Simulation summary

When SrSiAs2 [I-42d, tetragonal] is calculated with PBEsol, the mean atomic volume is 24.7 Å^3/atom.